DFT results

Within DD-r²SCAN, interstitial O next to interstitial O in hexagonal La2O3 (P-3m1) (in its lowest form at each charge) (remark: the pair may not be bound; not checked against measurements) is found to have a lowest principal value of the elastic dipole (positive if it expands the crystal) (charge 0) of 12.8 eV, a middle principal value of the elastic dipole (positive if it expands the crystal) (charge 0) of 13.9 eV and a highest principal value of the elastic dipole (positive if it expands the crystal) (charge 0) of 22.5 eV.
S on the N site in w-AlN (most stable configuration of each charge state) was studied in DD-r²SCAN (remark: not checked against measurements), where its lowest principal value of the elastic dipole (positive if it expands the crystal) (charge 0) equals 17.8 eV, its middle principal value of the elastic dipole (positive if it expands the crystal) (charge 0) equals 19.3 eV and its highest principal value of the elastic dipole (positive if it expands the crystal) (charge 0) equals 21.9 eV.